Calculated properties

- clean Ir(111), surface Ir atom (bonded to 9 Ir, and to C of the adsorbate; 0.2 Å above the adsorbate-free surface's top heavy atom; one of 3 alike) beside intact adsorbed Co(CO)3(NO), areal coverage of 0.98 per square nanometer: PBEsol ΔSCF on r2SCAN+rVV10 geometries (remark: its lab check passed, but had no case like this; at best metastable, as a reacted form is lower) BE(Ir 4f7/2) relative to the Fermi edge with single-line experimental calibration 60.84 eV, Ir 4f7/2 CLS relative to the substrate component 0.03 eV